compound & space group & case & functional & remark & result \\
\hline
capacitor stack at 0 V (film: wurtzite Zn$_{0.67}$Mg$_{0.33}$O (0001), both electrodes: Hf (0001)) & - & monodomain film with 8 cation planes, chemically ordered with the minority cation in zigzag chains, lattice mismatch taken up by straining the hcp Hf & r²SCAN+rVV10 & not checked against measurements; an interface reacted; a band edge is near the Fermi level in r2SCAN+rVV10, so carriers may spill into the film & out-of-plane polarization change ΔP$_{z}$ from the layered hexagonal phase to the film-center structure at zero field 83.0 μC/cm2; electric flux density at the center of the film 83.5 μC/cm2 \\
nitrogen dangling bond with three Ga neighbours plus an added F atom, near the interface of an Al$_{2}$O$_{3}$ on Al$_{0.25}$Ga$_{0.75}$N(0001) stack & - & in the Al$_{0.25}$Ga$_{0.75}$N, 1.2 Å away from interface 2 with Al$_{2}$O$_{3}$, nitrogen face (000$\bar{1}$) & r2SCAN meta-GGA & one site in one model; shallow levels aren't counted; a lower structure may be missing; the passivant doesn't stay bonded at the defect; the defect moves or rebonds away from this site; its depth differs with its charge & q(E$_{F}$ = E$_{VBM}$), Al$_{0.25}$Ga$_{0.75}$N 0.00 e; thermodynamically stable charge state at E$_{F}$ = E$_{CBM}$ in Al$_{0.25}$Ga$_{0.75}$N -2 e \\
monoclinic gallium oxide & - & K at the Ga position, charge -1, spin 1/2, on the Ga site with 6 O at a mean 2.00 Å, about C1 symmetry, nucleus: O with 2 Ga at 1.91 to 2.08 Å and 1 K at 2.35 Å, with the most spin & DD-PBE0 on HSE06 geometries & this charge is never the stable one & isotropic ¹⁷O hyperfine constant A$_{iso}$ -63.2 MHz; ¹⁷O dipolar hyperfine coupling T (A∥ = a$_{iso}$ + 2T) -127 MHz; ¹⁷O NQCC -13.3 MHz; N↑ − N↓ in the atom's Voronoi cell 0.842 electrons \\
In$_{2}$O$_{3}$ in the amorphous state & - & O atom (bonded to 4 In; 3.65 Å from the defect) (the higher in shift of 2 such) at interstitial H (charge -1; as a hydroxyl; nearest metals In at 2.5 Å, In at 2.6 Å, In at 2.6 Å, In at 2.7 Å and In at 3.0 Å) & r2SCAN meta-GGA & not checked against measurements; a learned potential made the glass; it may ionize in a larger cell; metals trap two of the electrons, and in HSE06 such forms are almost never as stable as charge +1; includes a lasting rearrangement of the glass; without the cell's charged background, about 0.2 eV higher per unit of positive charge; with the core hole its sign may differ & initial-state O 1s core-level shift (CLS) from the mean O binding energy in the defect-free film 0.72 eV; change in the atom's initial-state O 1s binding energy on introducing the defect -0.01 eV \\
gaseous MoHCl3 & - & name: trichlorohydridomolybdenum & G0W0@ωB97X-D3(BJ)//ωB97X-D3(BJ) & not checked against measurements & negative of the energy of occupied level 1 relative to vacuum, counted from the highest, degenerate levels grouped 9.3 eV; negative of the energy of occupied level 2 relative to vacuum, counted from the highest, degenerate levels grouped 12.1 eV; negative of the energy of occupied level 3 relative to vacuum, counted from the highest, degenerate levels grouped 12.4 eV; negative of the energy of occupied level 4 relative to vacuum, counted from the highest, degenerate levels grouped 12.4 eV; negative of the energy of occupied level 5 relative to vacuum, counted from the highest, degenerate levels grouped 12.7 eV; negative of the energy of occupied level 6 relative to vacuum, counted from the highest, degenerate levels grouped 12.8 eV \\
zirconium disilicide (ZrSi$_{2}$) & Cmcm & B$_{\mathrm{i}}$ migration, kick-out configuration with B in place of Si at the energy minimum, transport along the fastest axis [100], B$_{2}$H$_{6}$/H$_{2}$ atmosphere with 1 bar of each gas, hypothetical dilute solution with no compound forming & RPBE + harmonic transition-state theory on rescaled r²SCAN geometries and vibrations & not checked against measurements; one saddle of the network is mostly a move of host atoms, with an assumed prefactor; an unconverged hop may be higher & base-10 logarithm of the permeability in atoms per meter per second at 100 °C -16.8; base-10 logarithm of the permeability in atoms per meter per second at 400 °C 3.0; base-10 logarithm of the permeability in atoms per meter per second at 800 °C 12.6 \\
ordered Mg$_{0.25}$Zn$_{0.75}$Se & P$\bar{4}$3m & Ta at the Zn position, alloy with an ordered atomic arrangement & HSE06 hybrid DFT & - & no-phonon line energy for electron trapping by the defect in charge state +2 1.54 eV; relaxation energy for electron capture in charge state +2 0.31 eV; mean energy of the phonons coupled to electron capture by a center of charge +2 28 meV; S (Huang–Rhys, lower bound) for e⁻ capture at q = +2 11.2; classical NMP barrier (e⁻ capture, initial charge state +2) 1.22 eV; emission maximum assuming radiative electron capture by a center of charge +2 1.23 eV \\
4H-SiC & P63mc & Ga on Si's site next to interstitial F, 4H polytype, charge -1, spin 1/2, on the hexagonal site of Si, about C1 symmetry & r²SCAN on HSE06 geometries & this charge is never the stable one & summed spin population Σρ(C) 0.86 electrons; summed spin population Σρ(F) 0.06 electrons; summed spin population Σρ(Ga) 0.04 electrons; summed spin population Σρ(Si) 0.04 electrons \\
tetragonal strontium titanate & - & Au at the Ti position, charge 0, spin 1/2, about C1 symmetry, nucleus: O with 1 Ti at 1.95 Å, 1 Au at 1.99 Å and 3 Sr at 2.63 to 2.81 Å, 1.99 Å from the atom with the most spin & r²SCAN on HSE06 geometries & this charge is never the stable one; some of the distortion may be the host's own & ¹⁷O NQCC -7.88 MHz; N↑ − N↓ in the atom's Voronoi cell 0.024 electrons \\
amorphous In-Ga-Zn-O (In:Ga:Zn = 3:2:1) & - & O atom (bonded to 1 In and 2 Ga; 3.32 Å from the defect) at interstitial H (charge +1; as a hydroxyl; nearest metals Ga at 2.3 Å, Zn at 2.5 Å, Ga at 2.7 Å, In at 2.7 Å and Ga at 3.0 Å) & r2SCAN meta-GGA & such values missed their lab check; a learned potential made the glass & ¹⁷O C_Q 5.11 MHz; electric field gradient asymmetry parameter 0.38 \\
amorphous In-Ga-Zn-O (In:Ga:Zn = 3:1:2) & - & H atom (neighbours In at 1.93 Å (which has 5 O), In at 2.05 Å (4 O); nearest O at 2.56 and 2.58 Å) at an O vacancy with one H 2.2 Å away (charge 0; as H on metal; the missing O was bonded to 2 In and 1 Ga; the metals nearest to the vacant site are Ga at 1.7 Å, In at 2.0 Å, In at 2.4 Å, Ga at 3.4 Å and Zn at 3.5 Å) & HSE06 on r²SCAN geometries & a learned potential made the glass; this form is never the stable one in HSE06 & integrated s spin density within the atom's PAW sphere 0.028 electrons \\
gas-phase dissociative electron attachment e⁻ + SnMe(OMe)2 → Sn(OMe)2 + CH3⁻ & - & - & CCSD(T)//ωB97X-D3(BJ) & not checked against measurements & thermochemical reaction threshold ΔE(0 K) 0.68 eV \\
amorphous In-Ga mixed oxide with a molar In-to-Ga ratio of 1:1 & - & O atom (bonded to 1 In and 2 Ga; 2.39 Å from the defect) at interstitial H (charge +1; as a hydroxyl; nearest metals In at 2.5 Å, Ga at 2.5 Å, Ga at 2.7 Å, Ga at 3.1 Å and Ga at 3.1 Å) & HSE06 on r²SCAN geometries & such values missed their lab check; a learned potential made the glass; includes a lasting rearrangement of the glass & ¹⁷O C_Q 3.76 MHz \\
tungsten (W) & Pm$\bar{3}$n & Bi diffusion by exchange with a vacancy, on the W sublattice, in a pair with one W vacancy & r2SCAN meta-GGA & - & QTAIM (Bader) net atomic charge of Bi at the saddle point -0.15 e; transition-state bismuth magnetic moment 0 μ_B; transition-state relaxation volume 1.1 Å^3; nearest bismuth-tungsten distance at the transition state 2.61 angstrom \\
amorphous Ga-Zn mixed oxide with a molar Ga-to-Zn ratio of 2:1 & - & Ga atom (bonded to 4 O; 2.96 Å from the defect) at interstitial H (charge -1; as a hydroxyl; nearest metals Ga at 2.5 Å, Zn at 2.6 Å, Ga at 2.7 Å, Zn at 2.7 Å and Zn at 2.9 Å) & r2SCAN meta-GGA & not checked against measurements; a learned potential made the glass; metals trap two of the electrons; includes a lasting rearrangement of the glass; without the cell's charged background, about 0.2 eV higher per unit of positive charge; with the core hole its sign may differ & initial-state Ga 1s core-level shift (CLS) from the mean Ga binding energy in the defect-free film -0.22 eV; change in the atom's initial-state Ga 1s binding energy on introducing the defect 0.04 eV \\
RuTi & Pm$\bar{3}$m & Nb diffusion by exchange with a vacancy, on the Ru sublattice, in a pair with one Ru vacancy & PBEsol on r²SCAN geometries & not checked against measurements; a structure wasn't relaxed in its final electronic state & impurity–vacancy binding energy (positive if attractive) -0.09 eV \\